We ran r2SCAN meta-GGA on a (110)-oriented PdAl2 surface [Fm-3m, No. 225] (18.7 Å thick film) and found that its mean distance to the closest neighbouring atom is 2.527 angstrom, its vertical distance between the film's topmost and bottommost nuclei is 16.59 angstrom and its shortest interatomic distance is 2.476 angstrom.
We ran DFT-LDA on indium at the tin position (site 1 of 2) in ZrSn3Se8 [P2/m, No. 10] (site fraction 1/9) and found that its substitution energy is 0.14 eV.
When lead at the silicon position in Nb5Cu4Si4 [I4/m, No. 87] (site fraction 1/12) is calculated with BEEF-vdW, the average DOS within approximately ±0.4 eV of the Fermi level is 0.356 states/eV per atom.
When a (010)-oriented InBi surface [Pmmn, No. 59] (16.9 Å thick film) is calculated with HISS+SOC, the work function is 3.94 eV.